First-principles data

Formula; Space group; Case; Functional; Remark; Result
Ga₂AlBN₄; Cm; P = 1.5 GPa; rVV10; -; electron band mass 0.29 mₑ
MgAuP; P6̄2m; -; PET-OMat-S (machine-learned potential); without LO-TO splitting; ω_max(Γ) 299 1/cm
GeScInTe₄; R3m; -; rev-vdW-DF2; -; "mass density 5.936 g/cm³; average distance from each atom to its closest neighbor 2.878 angstrom; cell length a 4.159 angstrom; cell length c 41.61 angstrom; mean distance between the indium site and the 6 closest atoms 3.068 angstrom"
HfWN₂; P6̄; -; DFT (PBE); -; ΔH_f -1.02 eV atom⁻¹